formula; case; method; q_Bader(F, reacting atom) at the TS [e]; q_Bader(W, reacting atom) at the TS [e]; q_Bader(Cl, reacting atom) at the TS [e]
(100) LiF; ligand transfer F* + WCl6 → Cl* + WFCl5, which hands Cl to a top Li atom (originally bonded to 5 F), cell area 1.18 nm²; r²SCAN+rVV10; -0.71; 2.63; -0.62